Simulation summary

transition-state theory on r²SCAN+rVV10 (no better than guessing on published processes) run on uncovered W(110) compared with a NH2/NH3 (3:1)-terminated AlN(0001) surface, one group per top Al atom, initial uptake of tetrakis(dimethylamido)hafnium after the inhibitor bis(dimethylamino)dimethylsilane (100 Pa; a full layer wherever it stays), precursor at 10 Pa (remark: this method missed its lab check on sticking probabilities; first steps on ideal surfaces, not a film's selectivity; this approach missed its lab check on selectivity; uptake on W(110) may be too high) finished: decadic logarithm of the uptake rate ratio r(W(110))/r(AlN) at 150 °C = -10.6, decadic logarithm of the uptake rate ratio r(W(110))/r(AlN) at 250 °C = -9.0, decadic logarithm of the uptake rate ratio r(W(110))/r(AlN) at 350 °C = -8.0